Formula	Space group	System	Functional	Result
Al$_{3}$HfPd$_{4}$	R-3m	-1% biaxial strain parallel to (0001)	DFT-r2SCAN	strain perpendicular to the (0001) plane 1.275 %
IrLiSnZr	F-43m	-	DFT-r2SCAN	lowest zone-center optical phonon frequency (negative if imaginary) 151.2 cm-1
ScY2GaN4	Cmmm	-	DFT-HSE06	ρ 5.665 g/cm^3; mean nearest-neighbour distance 2.226 Å; unit cell dimension a 6.520 Å; b lattice parameter 9.577 Å; c 3.272 Å; mean distance between the yttrium site and the 6 closest atoms 2.346 Å
B$_{2}$In$_{3}$N$_{4}$P	I-4m2	-	DFT-PBEsol	lowest zone-center optical phonon frequency (negative if imaginary) -342.6 cm-1